Calculations on monoclinic WTeSe (Pm) with PBE+D3(BJ) yield a lattice constant a of 6.088 Å, a lattice constant b of 3.368 Å, a lattice constant c of 13.18 Å, a density of 9.625 g/cm³, a mean distance to the nearest neighbour of 2.619 Å and a β of the conventional cell of 94.13 °.
Calculations on a neutral Te-on-Hg antisite (site 1 of 3) in Cd3Hg3STe5 (Cm) (36-atom cell) with HSE06 yield a calculated widest gap near the Fermi level of 0.892 eV and a calculated gap between filled and empty levels of 0.892 eV.
Calculations on MnP-type NiSi(100) (7.8 Å film) with LDA (remark: doubtful: it includes the strain energy of another functional's geometry) yield a surface energy of 2.6 J/m².
With LDA, we obtain for the La_{Ba} defect (site 1 of 2) in hexagonal BaNbO3 (P6_3/mmc) (1 in 6) a density of states within about 0.4 eV of the Fermi level of 0.230 states/eV per atom.
Calculations on face-centered cubic Ag(001) (10.3 Å film) with revPBE yield a density of states within about 0.2 eV of the Fermi level of 0.266 states/eV per atom.
With r²SCAN, we obtain for a neutral Hf vacancy (6-fold site) in eta-Hf3N2 (R-3m) (35-atom cell) a density of states within about 0.4 eV of the Fermi level of 0.386 states/eV per atom.
Calculations on orthorhombic ScInN2(010) (Pmmn) (9.0 Å film) with PET-MAD-S 1.6 (machine-learned potential) yield a surface energy of 1.1 J/m².
With GLLB-SC, we obtain for monoclinic SnPI (Cm) a calculated band gap of 1.0 eV.